Computed values

Crystal & Case & Theory & Remark & Ground-state Bader charge of O [e] & Bader charge on core-ionised O, counting the hole's positive charge [e] \\
\hline
hydroxylated m-HfO2(001) at a bridging OH coverage of 7.6 nm⁻² & surface O atom (bonded to H and 2 Hf, and to Zr of the adsorbate; level with the adsorbate-free surface's top heavy atom) beside the adsorbed product of the step O-H* + ZrCp(NMe2)3 → O-Zr(C5H5)(NMe2)2* + HNMe2, surface coverage 0.95 nm⁻² & r2SCAN on r2SCAN+rVV10 geometries & the product may have lower forms & -1.33 & -0.86 \\